Computed values

HSE06 run on CaO, Sc_Ca, 1 of 16 replaced (remark: doubtful) finished: net spin moment of the cell = 0.250 μB, largest spin moment on one atom = 0.103 μB
PBEsol run on Ga3AlNP3 (P3m1, trigonal), neutral Ga_i, 32-atom supercell (remark: doubtful) finished: net spin moment of the cell = 0.108 μB, largest spin moment on one atom = 0.023 μB
r2SCAN run on Co2TiO4 (Imma, orthorhombic), neutral Ti_Co (6-fold site), 28-atom supercell (remark: not the ground state) finished: net spin moment of the cell = 19 μB, largest spin moment on one atom = 2.600 μB
r2SCAN run on PbFCl-type CaHCl, neutral Va_Cl, 48-atom supercell finished: net spin moment of the cell = 1 μB, largest spin moment on one atom = 0.030 μB
PBEsol run on Hf3GeO8 (P2/m, monoclinic), Y_Hf (site 1 of 2), 1 of 6 replaced (remark: doubtful) finished: net spin moment of the cell = 0.100 μB, largest spin moment on one atom = 0.039 μB
PBEsol run on CaTaNO2 (I4/mcm, tetragonal), W_Ta, 1 of 8 replaced (remark: doubtful) finished: net spin moment of the cell = 0.314 μB, largest spin moment on one atom = 0.065 μB
r2SCAN+D3(BJ)-ATM run on HfTi5N4O6 (Cm, monoclinic), Si_N (site 1 of 4), 1 of 12 replaced finished: net spin moment of the cell = 1 μB, largest spin moment on one atom = 0.282 μB
PBEsol run on AgH2SO5 (P-1, triclinic), neutral Va_Ag (site 1 of 2), 36-atom supercell finished: net spin moment of the cell = 1 μB, largest spin moment on one atom = 0.359 μB
N12 run on SrH4O2I2 (C2/m, monoclinic), neutral Va_H, 27-atom supercell finished: net spin moment of the cell = 1 μB, largest spin moment on one atom = 0.394 μB
r2SCAN run on β-cristobalite SiO2 (I-42d, tetragonal), Re_Si, 1 of 16 replaced finished: net spin moment of the cell = 1 μB
BEEF-vdW run on RbSbO2 (C2/c, monoclinic), neutral Va_Sb, 32-atom supercell finished: net spin moment of the cell = 1.001 μB, largest spin moment on one atom = 0.187 μB
r2SCAN run on tetragonal H4NI, neutral Va_H, 48-atom supercell finished: net spin moment of the cell = 1 μB, largest spin moment on one atom = 0.366 μB
MS-B86bl run on CuAu-ordered CuAlSe2 (P-4m2), Ni substituting for Cu, 1 in 8 finished: net spin moment of the cell = 0.999 μB, largest spin moment on one atom = 0.622 μB
r2SCAN run on B1 ScSe, Ti_Sc, 1 of 16 replaced (remark: doubtful: the run may have ended in a false, metastable or unconverged electronic or spin state) finished: net spin moment of the cell = 0.016 μB, largest spin moment on one atom = 0.007 μB
rVV10 run on SnH2F2 (P2_1, monoclinic), In_Sn, 1 of 6 replaced finished: net spin moment of the cell = 1 μB
r2SCAN+D4 run on CsRbAuP (P2_1/m, monoclinic), neutral H_i, 32-atom supercell (remark: doubtful) finished: net spin moment of the cell = 0.447 μB, largest spin moment on one atom = 0.018 μB
r2SCAN run on Ruddlesden-Popper Sr2TiO4 (I4/mmm, tetragonal), Br_O (next to 1 Ti), 1 of 20 replaced (remark: doubtful) finished: net spin moment of the cell = 0.111 μB, largest spin moment on one atom = 0.018 μB
PBEsol run on Fe4CoGa2 (R-3m, rhombohedral), Os_Fe (next to 3 Co, 7 Fe and 4 Ga), 1 of 16 replaced (remark: doubtful) finished: net spin moment of the cell = 31.19 μB
r2SCAN run on orthorhombic BeSiN2 (Pna21), Ga substituting for Be, 1 in 8 finished: net spin moment of the cell = 1 μB, largest spin moment on one atom = 0.076 μB
LDA run on TlBr (Cmcm), neutral Br vacancy, 24-atom cell (remark: doubtful) finished: net spin moment of the cell = 0.109 μB, largest spin moment on one atom = 0.006 μB
optB88-vdW run on Mg2ScSbO6 (R3), neutral Sb vacancy, 40-atom cell finished: net spin moment of the cell = 5.001 μB, largest spin moment on one atom = 0.588 μB
HSE06 run on Cs3PdH5 (P4/mbm, tetragonal), neutral Va_Cs (10-fold site), 36-atom supercell (remark: doubtful) finished: net spin moment of the cell = 1 μB
r2SCAN run on α-NiMoO4 (C2/m, monoclinic), Re_Mo (site 2 of 2), 1 of 4 replaced finished: net spin moment of the cell = 7 μB, largest spin moment on one atom = 1.657 μB
r2SCAN run on BiCrF6 (R-3, rhombohedral), neutral Li_i, 32-atom supercell finished: net spin moment of the cell = 13 μB, largest spin moment on one atom = 2.731 μB